DFT results

crystal & space group & case & method & remark & result \\
\hline
CaAu2GaAl & P4/nmm & - & LDA & - & density of states within about 0.2 eV of the Fermi energy 0.436 states/eV per atom \\
ScTaO4 & Pmn21 & (100) surface, 7.8 Å film & LDA & - & IP 7.7 eV \\
KSrBr₃ & R3̄, no. 148 & - & MACE-MPA-0 (machine-learned potential) & - & C44 5.30 GPa; VRH Poisson's ratio 0.341 \\
CaZn₂Si₂ & I4/mmm, no. 139 & (100) face, film thickness 6.3 Å & HSE & - & computed VBM–CBM gap 0.0 eV \\
MgCdZnTe3 & Imm2 & (010) surface, 8.9 Å film & r²SCAN+rVV10 & - & electron affinity χ 3.4 eV \\
CdHg₃STe₃ & Pmm2, no. 25 & Ag at the Cd position, substitution level 1/4 & GGA-PBEsol & - & substitutional energy 1.1 eV \\
Tl2PtCl6 & Fm-3m & (111) surface, 22.4 Å film & r²SCAN+SOC & - & surface energy σ 0.1 J/m² \\
InClBr2 & P1 & - & r²SCAN+D3(BJ) & - & lattice parameter a 6.588 Å; cell parameter along the b axis 6.654 Å; unit-cell parameter c 6.664 Å \\
Mn₃AlB₄ & Pmmm, no. 47 & neutral Al vacancy, 32-atom simulation cell, with respect to the elemental phases & optPBE-vdW & doubtful: it includes the strain energy of another functional's geometry & energy of formation 2.2 eV \\
Cu₂InAlO₄ & P2/m, no. 10 & Cl at the O position (next to 1 Al, 1 Cu and 2 In), substitution level 1/16 & r²SCAN & - & lattice parameter a 5.535 Å; cell parameter along the b axis 3.071 Å; unit-cell parameter c 6.090 Å; average nearest-neighbor distance at the 4-coordinate dopant site 2.573 Å; ΔV_atom/V_atom 3.249 % \\
LiC2H3O5 & P1 & N substituting for O (site 4 of 5), 1 in 20 & CAM-B3LYP & - & computed E_LUMO − E_HOMO 3.893 eV; net spin magnetisation per cell 1 μ_B; maximum local spin moment 0.271 μ_B \\
Rb₂TeCl₂Br₄ & I4/m, no. 87 & (101) face, film thickness 6.1 Å & HSE & - & IP 6.7 eV \\
CaNiO₃ & R3̄c, no. 167 & (112̄0) face, film thickness 8.0 Å & r²SCAN & - & surface energy σ 1.2 J/m² \\
La3NbO7 & Cmcm & - & GGA-PBEsol & - & ΔEf -3.4 eV per atom \\
Ti₃ZnAl & Cmcm, no. 63 & - & PET-OMat-S (machine-learned potential) & without LO-TO splitting & ω_max(Γ) 316 cm^-1 \\
CrCoAl₅ & P4/mmm, no. 123 & neutral Al vacancy (11-fold site), 28-atom simulation cell, with respect to the elemental phases & WC & doubtful: it includes the strain energy of another functional's geometry & energy of formation 2.0 eV \\